Computed values

h-BN, vacancy-C pair (VN–CB), at the measured lattice, charge +1, spin 1/2, about C2v symmetry, nucleus: B with 3 N at 1.44 to 1.45 Å, 5.16 Å from the atom with the most spin, mean of 2 alike / HSE06 (remark: in a test radical the isotropic part was over 25% off the all-electron value) / smallest-magnitude principal value of the ¹¹B hyperfine tensor: 6.50 MHz / intermediate-magnitude principal value of A(¹¹B): 6.60 MHz / boron-11 HFC principal value (largest in magnitude): 9.51 MHz / core-polarization correction to the ¹¹B Fermi-contact hyperfine coupling: -0.62 MHz
zircon-type HfSiO$_{4}$, B-B pair (BSi–BSi), charge -1, spin 1/2, about C1 symmetry, nucleus: B with 4 O at 1.44 to 1.63 Å, part of the defect, 1.63 Å from the atom with the most spin / HSE06 (remark: this charge is never the stable one; in a test radical the isotropic part was over 25% off the all-electron value) / smallest-magnitude principal value of the ¹¹B hyperfine tensor: -7.42 MHz / intermediate-magnitude principal value of A(¹¹B): -15.5 MHz / boron-11 HFC principal value (largest in magnitude): -16.3 MHz / core-polarization correction to the ¹¹B Fermi-contact hyperfine coupling: 1.55 MHz